Simulation summary

MACE-MPA-0 (machine-learned potential) gives barium bismuth sulfide (Ba₆Bi₃S₂) (space group I4/mmm, tetragonal) a V/N of 46.0 Å³ per atom. HISS predicts that C10H10Cl4N2Pt (space group C2/m) has an electron band mass of 2.30 m0. r²SCAN gives the Nb-Fe-Al compound NbFe₂Al (space group P4/mmm, tetragonal) an E_form of -0.08 eV/atom. HSE06 predicts that MoRhNi2 (space group P4/mmm) has a density of states within about 0.2 eV of the Fermi energy of 0.464 states/eV per atom, a spin polarisation near the Fermi level of 65.87 % and a maximum spin magnetic moment on a single atom of 0.822 μ_B. HSE06+D3(BJ) predicts that C₂₀H₂₈F₂O₄ (space group P2₁/c, monoclinic) has an E_form of -0.33 eV/atom. r²SCAN predicts that cadmium iron oxide (CdFe₂O₄) (space group Imma, orthorhombic) has a V/N of 11.6 Å³ per atom. AM05 gives the Li-Pd-Al compound Li₂PdAl (space group F-43m, cubic) a density of states within about 0.2 eV of the Fermi energy of 0.365 states/eV per atom, a ⟨vF⟩ of 8.591 10⁵ m/s, a G_VRH of 33.41 GPa, a VRH Young's modulus of 87.07 GPa, an elastic stiffness c11 of 95.19 GPa and an elastic stiffness c12 of 62.91 GPa. HSE06 gives AgBC₄N₄ (space group P-43m, cubic) (+0.8% strain applied along the [001] axis) a calculated band-gap energy of 6.06 eV. r²SCAN+rVV10 gives C4H8N10O8 (space group P-1) (at 4.5 GPa) (remark: doubtful) an electron band mass of 3.88 m0. PBEsol predicts that the La-Ag-Sn compound La₅Ag₂Sn (space group I4/mcm, tetragonal) has an incompressibility of 45 GPa. r²SCAN gives CrRh3 (space group Pm-3m) a length of lattice vector a of 3.790 Å, a density of 11.00 g/cm³, a mean nearest-neighbour distance of 2.680 Å, a min. Cr–1NN distance of 2.680 Å and a d_max from Cr to its first coordination shell of 2.680 Å. TM predicts that GeSi₂C₂ (space group R3m, rhombohedral) (remark: doubtful: it includes the strain energy of another functional's geometry) has an E_form of 0.10 eV/atom.